r2SCAN gives interstitial N at the coincidence interface of Al3Sc(111) with Si-terminated 3C-SiC(111) (one solute atom per 1.16 nm², matched at 4:13 surface cells, rotated by 13.9°, SiC strained by 4.1% and 4.1%) (remark: not checked against measurements; an idealized interface, with no sites tried inside the SiC; the conductor would break within itself first) a free-surface segregation energy from an interstitial site in bulk Al3Sc (negative if bound) (solute on the Al3Sc fracture surface) of -0.64 eV.
r2SCAN gives B occupying an interstitial site at the coincidence boundary between Al$_3$Sc(111) and N-terminated TiN(111) (1 solute per 0.87 nm², 1:4 surface unit cell match, twist angle 0°, TiN strain -3.4% and -3.4%) (remark: not checked against measurements; an idealized interface, with no sites tried inside the TiN; the conductor would break within itself first) a free-surface segregation energy from an interstitial site in bulk Al3Sc (negative if bound) (solute on the TiN fracture surface) of -4.08 eV.